Calculated properties

| Crystal | Space group | System | Method | Remark | Result |
|---|---|---|---|---|---|
| Sn₄S₂SeTe | Pm, #6 | - | GLLB-SC | - | direction-averaged hole mass mh (harmonic mean) 0.412 m_e |
| Li₄SrSe₂I₂ | P4/mmm, #123 | -2% uniaxial strain along [110] | DFT-PBE | - | direction-averaged hole mass mh (harmonic mean) 0.695 m_e |
| HfSnO₄ | P2/c, #13 | - | DFT-PBE | - | direction-averaged hole mass mh (harmonic mean) 2.078 m_e |
| YYbAl2O6 | P-3m1 | +3.6% shear strain between [1-100] and [0001] | DFT (r2SCAN) | 4f levels left out | direction-averaged hole mass mh (harmonic mean) 1.181 m_e |
| Al₃PAsSb | P3m1, #156 | at 8 GPa | DFT-PBE | doubtful: the gap is so narrow that the bands may be inverted | direction-averaged hole mass mh (harmonic mean) 0.264 m_e |
| CdZn₃SSe₃ | R3m, #160 | - | WC | - | direction-averaged hole mass mh (harmonic mean) 0.240 m_e |
| InBPSb | R3m, #160 | - | DFT-PBE | - | direction-averaged hole mass mh (harmonic mean) 0.130 m_e; Voigt–Reuss–Hill shear modulus 44.33 GPa; modulus of elasticity (Hill average) 109.5 GPa; elastic constant C11 130.0 GPa; elastic constant C12 34.97 GPa |
| Mg₂ZnO₃ | P3̄m1, #164 | -1.6% uniaxial strain along [0001] | DFT-PBEsol | - | direction-averaged hole mass mh (harmonic mean) 1.073 m_e; ΔE vs. the undeformed cell 2.218 meV/atom; uniaxial stress (+ tensile, − compressive) -4.655 GPa |
| CsRb₅Au₂Ge₈ | Pmm2, #25 | -2.4% biaxial strain in the (001) plane, other dimensions held | DFT-PBEsol | - | direction-averaged hole mass mh (harmonic mean) 0.452 m_e; ΔE vs. the undeformed cell 5.591 meV/atom; average in-plane normal stress (+ tensile, − compressive) -1.115 GPa |
| beta-tridymite SiO2 | P63/mmc | -1.2% uniaxial strain along [11-20] | LAK | doubtful | direction-averaged hole mass mh (harmonic mean) 1.472 m_e |
| KLaSiS₄ | P2₁/m, #11 | -0.5% uniaxial strain along [100] | DFT-PBEsol | doubtful | direction-averaged hole mass mh (harmonic mean) 0.623 m_e |
| GeSiO4 | F-43m | - | DFT-PBE | doubtful | direction-averaged hole mass mh (harmonic mean) 1.689 m_e |
| InGa₃Se₂S₂ | P3m1, #156 | - | r2SCAN+D4 | - | direction-averaged hole mass mh (harmonic mean) 0.399 m_e; Voigt–Reuss–Hill shear modulus 18.89 GPa; modulus of elasticity (Hill average) 47.09 GPa; elastic constant C11 99.83 GPa; elastic constant C12 27.73 GPa |
| InI3 | - | sheet | DFT (r2SCAN) | - | direction-averaged hole mass mh (harmonic mean) 0.663 m_e |
| Cd2ZnSeTe2 | Imm2 | +2% biaxial strain in the (100) plane | DFT (r2SCAN) | - | direction-averaged hole mass mh (harmonic mean) 0.204 m_e; ΔE vs. the undeformed cell 5.743 meV/atom; average in-plane normal stress (+ tensile, − compressive) 1.572 GPa |
| Zn4S3Te | Cm | at 4 GPa | DFT-PBE | doubtful | direction-averaged hole mass mh (harmonic mean) 0.343 m_e |
| TaNbO5 | Pm | +1% uniaxial strain along [100] | rev-vdW-DF2 | doubtful | direction-averaged hole mass mh (harmonic mean) 2.032 m_e |
| ScInAlN₃ | P3m1, #156 | - | MS2 | - | direction-averaged hole mass mh (harmonic mean) 0.700 m_e |
| MgZn3SSe3 | Pm | +2% biaxial strain in the (001) plane, other dimensions held | DFT (r2SCAN) | - | direction-averaged hole mass mh (harmonic mean) 0.372 m_e; ΔE vs. the undeformed cell 7.404 meV/atom; average in-plane normal stress (+ tensile, − compressive) 2.589 GPa |
| Cd₅ZnTe₆ | P3m1, #156 | +0.75% biaxial strain in the (11-20) plane | DFT (LDA) | - | direction-averaged hole mass mh (harmonic mean) 0.154 m_e; ΔE vs. the undeformed cell 0.705 meV/atom; average in-plane normal stress (+ tensile, − compressive) 0.547 GPa |
| Na₂Mg₃Te₄ | P4̄3m, #215 | - | AM05 | - | direction-averaged hole mass mh (harmonic mean) 0.547 m_e; Voigt–Reuss–Hill shear modulus 7.69 GPa; modulus of elasticity (Hill average) 20.89 GPa; elastic constant C11 36.15 GPa; elastic constant C12 18.54 GPa |
| RbLiTaNbO₆ | R3m, #160 | - | DFT (r2SCAN) | - | direction-averaged hole mass mh (harmonic mean) 1.609 m_e |
| Cd₄HgS₅ | P3m1, #156 | +1.6% uniaxial strain along [0001], other dimensions held | DFT-PBEsol | - | direction-averaged hole mass mh (harmonic mean) 0.242 m_e; ΔE vs. the undeformed cell 1.561 meV/atom; uniaxial stress (+ tensile, − compressive) 1.500 GPa |
| Sr₂HfSnO₆ | P4/mbm, #127 | - | DFT-PBE | doubtful | direction-averaged hole mass mh (harmonic mean) 2.240 m_e |
| Ca₂TiSnO₆ | P4/mmm, #123 | on the lattice of Pb2TiSnO6 | DFT-PBEsol | doubtful | direction-averaged hole mass mh (harmonic mean) 1.203 m_e |
| GeSi₉ | I4̄m2, #119 | - | GFN1-xTB (tight binding) | - | direction-averaged hole mass mh (harmonic mean) 0.287 m_e |
| CaSnPbCl₆ | P312, #149 | -2.4% biaxial strain in the (0001) plane | DFT-PBEsol | - | direction-averaged hole mass mh (harmonic mean) 0.882 m_e; ΔE vs. the undeformed cell 3.351 meV/atom; average in-plane normal stress (+ tensile, − compressive) -0.699 GPa |
| Mg₅Zn₂O₇ | R3̄m, #166 | -2.25% uniaxial strain along [11-20], other dimensions held | optB88-vdW | - | direction-averaged hole mass mh (harmonic mean) 1.125 m_e |
| Cu₂InGaO₄ | C2/m, #12 | +2% uniaxial strain along [001] | DFT-PBEsol | doubtful | direction-averaged hole mass mh (harmonic mean) 2.344 m_e |
| WMo2S4Se2 | P3m1 | - | SCAN | - | direction-averaged hole mass mh (harmonic mean) 0.931 m_e |
| AlBN₂ | P3m1, #156 | at 16 GPa | DFT-PBEsol | - | direction-averaged hole mass mh (harmonic mean) 0.895 m_e |
| Bi₂S₃ | - | sheet, on the lattice of Bi2Se3 | r2SCAN+D3(BJ) | doubtful | direction-averaged hole mass mh (harmonic mean) 0.932 m_e |